Simulation summary

When Nd2AuZnSi2 [P-6m2] (under 4 GPa) is calculated with PBEsol+U, the calculated bandgap is 0.00 eV. When Al4CO4 [I-4] is calculated with HISS, the calculated bandgap is 5.38 eV. When GdSnN [P4/nmm] (under 1 GPa) is calculated with HSEsol, the calculated bandgap is 0.00 eV. When AuIn3As2Te2 [P-4m2] is calculated with OFR2, the calculated bandgap is 0.00 eV. We ran HSE on CaCN2 [R-3m] and found that its calculated bandgap is 4.83 eV. We ran AM05 on BaMgIn3 [I-4m2] and found that its calculated bandgap is 0.00 eV. We ran HSE on Zr3C2N [I4/mmm] and found that its calculated bandgap is 0.00 eV. We ran HSE on Mg2ZnO3 [P4/nmm] and found that its calculated bandgap is 4.11 eV. We ran GLLB-SC on Rb3BAs2 [C2/c] (strained +1.8% in shear between [001] and [010]) and found that its calculated bandgap is 3.48 eV. We ran HSE on NiMo3Se8 [R-3] (remark: doubtful) and found that its calculated bandgap is 0.00 eV. We ran vdW-DF3-opt2 on Pt6GaGe [I-42m] and found that its calculated bandgap is 0.00 eV. When zinc-blende CdS is calculated with SOGGA11-X, the calculated bandgap is 3.88 eV. Measurements on it find a band gap of 2.42 eV (sphalerite, 298 K). We ran HSE on Ba4SrAu2S7O [Cm] (-1.5% (100) biaxial strain) and found that its calculated bandgap is 1.18 eV. We ran HISS+SOC on Mg2Au3Sb [P-3m1] and found that its calculated bandgap is 0.00 eV. When LaMg [Imma] (on the lattice of LaIn) is calculated with optB88-vdW, the calculated bandgap is 0.00 eV. Experiment gives unstrained LaMg (Pm-3m) a band gap of 0 eV (a metal, no gap). When Ti3Mn3IrRh2Sn3 [Imm2] is calculated with HISS+SOC, the calculated bandgap is 1.11 eV.